clean Si(100)-p(2×2) with buckled dimers, surface Si atom (bonded to 3 Si, and to Cl of the adsorbate; 0.3 Å below the adsorbate-free surface's top heavy atom) beside reacted Si2Cl6 (split into Cl5Si2 (on Si) and Cl (on Si)), θ = 0.85 nm⁻² | r²SCAN ΔSCF on r²SCAN+rVV10 geometries (remark: its lab check passed, but had no case like this; other products may be lower) | Si 2p3/2 binding energy (referenced to the vacuum level of the adsorbate-free surface, calibrated to one measured line) 105.13 eV | Si 2p3/2 relative binding energy (substrate line set to zero) 0.89 eV | ΔBE_initial(Si 2p3/2) vs. substrate peak 0.69 eV | final-state contribution to the Si 2p3/2 core-level shift relative to the substrate peak 0.20 eV
α-cristobalite SiO2(101) surface with 4.9 single silanol groups per nm², surface Si atom (bonded to 3 O, and to S of the adsorbate; 1.2 Å below the adsorbate-free surface's top heavy atom) beside adsorbed atomic S, θ = 0.61 nm⁻² | HSE06 ΔSCF on r²SCAN+rVV10 geometries (remark: its lab check passed, but had no case like this; at best metastable, as a reacted form is lower; a bond of the surface opens) | Si 2p3/2 binding energy (referenced to the vacuum level of the adsorbate-free surface, calibrated to one measured line) 108.27 eV | Si 2p3/2 relative binding energy (substrate line set to zero) -0.42 eV